First-principles data

| Formula | Space group | System | Functional | Remark | Result |
|---|---|---|---|---|---|
| monoclinic HfO2 | - | oxygen-site carbon paired with oxygen-site fluorine | HSE06 hybrid DFT | C_O–F_O(+5) may not be converged | net spin moment (charge +5) 0 μB |
| monoclinic ZrO2 | P21/c | zirconium-site germanium | HSE06 hybrid DFT | - | net spin moment (charge +1) 1 μB; net spin moment (charge 0) 0 μB; net spin moment (charge -2) 0 μB |
| α-Al2O3 | - | oxygen-site carbon paired with oxygen-site carbon | HSE06 hybrid DFT | C_O–C_O(+4) may not be converged; the host may rearrange around C_O–C_O(+4); a level of C_O–C_O may be missing | net spin moment (charge +4) 0 μB |
| ordered Hf0.5Zr0.5O2 | Pc | hafnium-site silicon paired with hafnium-site tungsten, an ordered alloy | HSE06 hybrid DFT | - | net spin moment (charge +3) 1 μB; net spin moment (charge +2) 0 μB; net spin moment (charge +1) 1 μB; net spin moment (charge 0) 2 μB; net spin moment (charge -1) 3 μB |
| diamond cubic Si | Fd-3m | substitutional indium paired with an interstitial carbon atom | HSE06 hybrid DFT | - | net spin moment (charge 0) 1 μB; net spin moment (charge -1) 0 μB |
| α-quartz SiO2 | - | silicon-site boron paired with silicon-site gallium | HSE06 hybrid DFT | - | net spin moment (charge -1) 1 μB; net spin moment (charge -2) 0 μB |
| wurtzite GaN | P63mc | Li on Ga's site next to Mn on Ga's site | HSE06 hybrid DFT | - | net spin moment (charge 0) 2 μB; net spin moment (charge -1) 3 μB; net spin moment (charge -2) 4 μB; net spin moment (charge -3) 5 μB |
| beta-Ga2O3 | C2/m | oxygen-site fluorine | HSE06 hybrid DFT | - | net spin moment (charge +1) 0 μB |
| diamond-cubic Ge | - | substitutional carbon paired with substitutional carbon | HSE06 hybrid DFT | another spin is within 0.1 eV | net spin moment (charge -2) 0 μB |
| zinc-blende ZnSe | F-43m | selenium-site chlorine paired with a zinc vacancy | HSE06 hybrid DFT | - | net spin moment (charge -1) 0 μB |
| sinoite (Si2N2O) | - | antisite oxygen on the nitrogen sublattice paired with a silicon vacancy | HSE06 hybrid DFT | O_N–v_Si(-3) may not be converged; O_N–v_Si can rearrange into a lower defect | net spin moment (charge -3) 0 μB |
| 4H-SiC | - | antisite silicon on the carbon sublattice paired with an interstitial fluorine atom | HSE06 hybrid DFT | - | net spin moment (charge +3) 0 μB; net spin moment (charge +1) 0 μB; net spin moment (charge -1) 0 μB |
| bixbyite In2O3 | Ia-3 | Zr on In's site next to a vacancy of In | HSE06 hybrid DFT | the host may rearrange around Zr_In–v_In(+1) | net spin moment (charge +1) 1 μB |
| α-quartz GeO2 | - | oxygen-site sulfur | HSE06 hybrid DFT | the host may rearrange around S_O(+2) | net spin moment (charge +2) 0 μB |